First-principles data

Calculations on vacancy-assisted cobalt migration in MoSi2 (moly disilicide) in I4/mmm, no. 139 (Mo sublattice, paired with V_Mo, rich limits at the elemental references or the onset of spontaneous vacancy formation, other compounds not considered) with optB86b-vdW on r2SCAN geometries (remark: the same calculation in r2SCAN missed its lab check; may not be converged with the cell's size; an upper bound; a lower path may be missing; diffusion in real samples may be far faster) yield an activation energy for diffusion including vacancy formation in the molybdenum-rich limit of 9.20 eV and an activation energy for diffusion including vacancy formation in the silicon-rich limit of 7.83 eV.
Calculations on the reaction H2O2* → 2 OH* on Mo(110) precovered with 1.8 CH2CHCHCH2 per nm² (1.12 nm² cell) with RPBE//rev-vdW-DF2 (remark: the layer has a lower arrangement that the search missed; a lower path, on which other bonds change too, may exist; no saddle, as the path falls straight to the products; a reactant or product has no intact minimum) yield a maximum energy along the proposed path relative to the separately adsorbed products of 4.78 eV and an E_max of the proposed path vs. gas-phase reactant of -0.15 eV.